Compound  Symmetry  Case  Method  Result
AlCa4P  #13  -  r2SCAN  Im ε_inter at ħω = 3 eV 6.5; Im ε_inter at ħω = 5 eV 3.7
SnIn3  #225  -  r2SCAN  bare Drude plasma energy 9.75 eV; lowest bulk plasmon energy 11.55 eV; −ε1/ε2 at 633 nm 2.1; solar absorptivity of the opaque material 12 %; T_vis of a 10 nm film 12 %; average imaginary part of the interband relative permittivity (800–2500 nm) 44
RuBi2YO8  #65  99Ru Mössbauer spectroscopy  r2SCAN  isomer shift (IS) at the Ru site relative to Ru metal -0.06 mm/s; e²qQ for Ru -0.18 mm/s; principal component of the electric field gradient at the ruthenium site -2.28 ×10²¹ V/m²; ηQ(Ru) 0.92
SnInNi2  #59  -  r2SCAN  D(EF) 0.48 per eV per atom
LaC2AtO6  #15  -  HSE06  calculated smallest direct gap 3.91 eV; bandgap calculated with spin–orbit coupling (SOC) 3.40 eV; calculated lowest direct bandgap including spin-orbit interaction 3.44 eV
MgY3N  #65  -  r2SCAN  D(EF) 0.62 per eV per atom
NiTi3  #223  -  r2SCAN  shear modulus μ 39.5 GPa; Young's modulus (Y) 108 GPa; Poisson's ratio ν 0.37; density 5.62 g/cm3; inverse volume compressibility 139 GPa; universal anisotropy index (5G_V/GR + KV/KR − 6) 1.2
SrRuGa2  R-3m  -  r2SCAN  shear modulus μ 34.2 GPa; Young's modulus (Y) 89.1 GPa; Poisson's ratio ν 0.30; density 6.21 g/cm3; inverse volume compressibility 70.8 GPa; universal anisotropy index (5G_V/GR + KV/KR − 6) 2.7
Gd2Ba2Si4O13  #15  -  r2SCAN  Bader volume averaged over Ba sites 23.7 Å³; Bader volume averaged over Gd sites 14.4 Å³; Bader volume averaged over Si sites 2.8 Å³; Bader volume averaged over O sites 15.4 Å³
Cd2CsCl5  #63  -  r2SCAN+rVV10 shifted to the HSE06 gap  real part of the refractive index for E ∥ a at 589 nm 1.82; refractive index for 589 nm light polarised parallel to the b-axis 1.84; refractive index n in the crystallographic c direction at λ = 589 nm 1.85
Rh2Sc7S2  #44  -  r2SCAN  3d orbital population per Sc atom (occupied states) 1.8; occupied Sc 3d band center relative to the Fermi level -1.89 eV; 4d orbital population per Rh atom (occupied states) 8.4; occupied Rh 4d band center relative to the Fermi level -2.94 eV; 3p orbital population per S atom (occupied states) 4.8; occupied S 3p band center relative to the Fermi level -5.19 eV
GaIn2Mg5  #139  -  r2SCAN  4p orbital population per Ga atom (occupied states) 3.5; occupied Ga 4p band center relative to the Fermi level -2.47 eV